In3B3P4As2 (Cm); PET-OMAD-S (machine-learned potential); arithmetic mean of the Voigt and Reuss shear moduli 42.93 GPa; Young's modulus E in the Hill approximation 109.3 GPa
ordered Sc0.5Al0.5N (P4/mmm), +2.4% equibiaxial strain in (100); DFT-PBEsol; theoretical E_g 0.51 eV
WGeSn (C2/m); DFT (r2SCAN); crystallographic density D_x 12.01 g/cm3; ⟨d_NN⟩ 2.736 Å; lattice parameter a 9.322 Å; unit-cell edge length b 3.436 Å; c-axis lattice parameter 6.987 Å; cell angle beta (conventional cell) 112.0 deg
VCuCl2F (C2/m), under an applied pressure of 1.5 GPa; DFT-PBEsol (remark: doubtful: it relaxed to a cell whose proportions differ from the given one's by over 8%); atomic volume 16.4 Å³/atom
TaSi (Cmmm); DFT-PBEsol; theoretical E_g 0.00 eV
beta1-Cu3Al; SevenNet-0 (machine-learned potential); atomic volume 12.4 Å³/atom
silver nitrate (R-3c); DFT (LDA); arithmetic mean of the Voigt and Reuss shear moduli 11.35 GPa; Young's modulus E in the Hill approximation 32.08 GPa; elastic modulus C11 96.69 GPa; elastic modulus C12 68.83 GPa; elastic modulus C13 54.57 GPa
wurtzite SiGe (P63mc), -2.4% biaxial strain in the (0001) plane, other dimensions held; HSE06@PBE; theoretical smallest direct gap 1.488 eV